compound & functional & work of separation [J/m²] & shortest distance across [Å] & interface dipole [eV] \\
\hline
cubic MgSe2(110)/hexagonal MoTe2(0001) & r2SCAN+rVV10 & 0.311 & 2.89 & 0.344 \\